DFT results

Compound; Space group; System; Theory; Ionisation energy [eV]
(0001) Mo₃InTe₃ surface; P6₃/m; d_slab = 9.1 Å; LDA; 4.81
ordered Mg₀.₅Zn₀.₅Br₂; C2/m; 2D sheet, 2 monolayers; HSE06@PBE; 7.95